First-principles data

Q: What does r2SCAN give for Sr2ZrTiO6 (space group P4/mmm, no. 123) (pressurized to 3 GPa)?
A: The computed minimum vertical band gap is 2.979 eV.